LaMg₂As₂, (101̄1)-oriented film, ca. 10 Å thick, in the ordered crystal's own setting, outermost As sites occupied by Bi by HISS => density of states within about 0.2 eV of the Fermi level 0.474 states/eV per atom
TiAuAl (P-6m2) by rev-vdW-DF2 => density of states within about 0.2 eV of the Fermi level 0.811 states/eV per atom, mean Fermi velocity 3.002 10⁵ m/s
orthorhombic Cu₃Ge(1 0 0) surface, film thickness 4.2 Å by DFT (PBEsol) => density of states within about 0.2 eV of the Fermi level 0.402 states/eV per atom
Ta3Mo8 (C2/m), (100) surface, 11.3 Å film by DFT (PBEsol) => density of states within about 0.2 eV of the Fermi level 0.809 states/eV per atom
monoclinic TiTa₃C₃Si(0 1 0) surface (Cm), film thickness 7.6 Å by HSE06 hybrid DFT => density of states within about 0.2 eV of the Fermi level 0.338 states/eV per atom
rhombohedral ZnHf₂C(112̄0) surface (R3̄m), film thickness 8.1 Å by HSE06 hybrid DFT => density of states within about 0.2 eV of the Fermi level 0.571 states/eV per atom
hexagonal W₂NbZrN₄(112̄0) surface (P6̄m2), film thickness 4.4 Å by r2SCAN meta-GGA => density of states within about 0.2 eV of the Fermi level 0.443 states/eV per atom
RuZn4 (I4/m), (110) surface, 17.7 Å film by rev-vdW-DF2 => density of states within about 0.2 eV of the Fermi level 0.370 states/eV per atom
trigonal ZrHfCN (P3m1) by HSEsol => density of states within about 0.2 eV of the Fermi level 0.204 states/eV per atom
monoclinic MoZr₂N₃(1 0 0) surface (C2/m), film thickness 17.1 Å by DFT (PBEsol) => density of states within about 0.2 eV of the Fermi level 0.347 states/eV per atom
PbTe2 (I4/mcm) by MS1 => density of states within about 0.2 eV of the Fermi level 0.101 states/eV per atom
orthorhombic InRh₂Y₂(0 1 0) surface (Immm), film thickness 11.6 Å by WC => density of states within about 0.2 eV of the Fermi level 0.684 states/eV per atom